At the r²SCAN level, Cd2ZrO4 (space group No. 95) shows a median optical transition energy of 7.803 eV.